formula  system  method  remark  log D (base 10, D in cm²/s) for the +2 charge state at 100 °C  log D (base 10, D in cm²/s) for the +2 charge state at 200 °C  log D (base 10, D in cm²/s) for the +2 charge state at 300 °C  log D (base 10, D in cm²/s) for the +2 charge state at 400 °C
oxygen vacancy in amorphous mixed In–Ga oxide, metal ratio In:Ga = 2:1  180-atom model no. 2  r2SCAN + transition-state theory  a learned potential made the glass; not checked against measurements; the highest saddle's energy is only estimated  -17.2  -13.8  -11.7  -10.2